Computed values

WMo3SSe7 (#156)
functional: GFN1-xTB (tight binding)
remark: doubtful: it relaxed to a cell whose proportions differ from the given one's by over 8%
atomic volume: 19.4 Å³/atom

AcCuF6 (#12), under 5 GPa
functional: DFT (LDA)
net spin moment: 0.00 μB/atom

TiPt6Pd (#123), under 15 GPa
functional: rMS-RPBEl
atomic volume: 14.1 Å³/atom

Ba2Mg2SeS3 (#25)
functional: DFT-PBEsol
⟨ε∞⟩: 5.384
zero-frequency electronic refractive index (directional average): 2.320

TiNb2Al (P42/mmc)
functional: MACE-MPA-0 (machine-learned potential)
elastic stiffness constant C44: 59.49 GPa
Voigt-Reuss-Hill Poisson ratio ν_VRH: 0.297
isotropic aggregate VP: 5.982 km s⁻¹
transverse wave speed cT in a polycrystalline solid: 3.213 km s⁻¹
θD from elastic constants: 412.3 K

Nb2WMoC4 (#156)
functional: DFT (r2SCAN)
DOS near EF (about ±0.2 eV): 0.419 states/eV per atom

Hf2PdSi2 (#71)
functional: DFT-PBEsol
enthalpy of formation: -0.93 eV/atom

ZrPdGe2 (#129), with the lattice vectors of ZrAuGe2
functional: PBEsol+DMFT
maximum long-time d-shell magnetic moment in the paramagnetic phase: 0.029 μ_B
maximum equal-time d-shell moment: 0.754 μ_B
quasiparticle mass renormalisation: 1.018

Cu2ZnCl4 (#111)
functional: GFN1-xTB (tight binding)
atomic volume: 23.1 Å³/atom

Pd7Sb (Fm-3m)
functional: DFT (LDA)
enthalpy of formation: -0.23 eV/atom

Ir2Cu2Pd (#166)
functional: DFT (LDA)
lowest ω_opt(Γ) (< 0 if imaginary): 58.19 cm-1

La2Co4Ge3As (#38), with the lattice vectors of La2Co4Sb3As
functional: DFT (r2SCAN)
net spin moment: 0.43 μB/atom

CaS2 (#140)
functional: DFT-PBEsol
θD from elastic constants: 444.9 K

B4P3Sb (Amm2), +1.5% uniaxial strain along [100], other dimensions held
functional: GFN1-xTB (tight binding)
calculated smallest direct gap: 1.217 eV

WAu (#67), with the lattice vectors of NbAu
functional: DFT (r2SCAN)
average distance from each atom to its closest neighbor: 2.836 Å
mean W-site bond distance (CN = 12): 2.906 Å

HfIr5Al4 (#123)
functional: DFT-PBEsol
atomic volume: 14.1 Å³/atom